Simulation summary

Zr2CoSi (Pmc21), neutral Zr vacancy (next to 4 Co and 3 Si), 32-atom cell
functional: DFT-PBEsol
N(E) within ~0.4 eV of EF: 0.924 states/eV per atom

YTiPt6 (P4/mmm), neutral Pt vacancy defect (next to 8 Pt and 4 Ti), 32-atom supercell, referenced to the pure elements
functional: PET-MAD-S 1.6 (machine-learned potential)
defect formation enthalpy ΔHf: 1.95 eV

CuTl2PbN6O12 (Fmmm)
functional: DFT-PBEsol
remark: doubtful: the average over energy may be far from the value at the Fermi level itself, and can even change the other way
DOS spin polarization near EF: -41.56 %

ordered AlP0.6As0.2Sb0.2(11-20) surface (R3m), 6.0-Å-thick slab
functional: DFT-PBEsol
surface energy σ: 0.84 J m-2

BaNi3 (R-3m)
functional: r²SCAN+rVV10
average volume per atom: 18.9 Å^3/atom

Pt2NiCu4 (C2/m)
functional: PET-OMat-S (machine-learned potential)
average volume per atom: 13.0 Å^3/atom

Ca2In2Bi3 (C2/m)
functional: DFT-HSE06
remark: doubtful: it includes the strain energy of another functional's geometry
ΔHf: -0.47 eV atom⁻¹

SrLaNiO4 (I4mm), Cd substituting for Ni, 1 in 5
functional: HISS
M_tot per cell: 3 μ_B
largest single-site spin moment (m_max): 0.992 μ_B